{"formula": "Ge2 Mg2 O6", "sg": "C2", "xc": "r2SCAN", "electronic permittivity by r2SCAN": 3.37}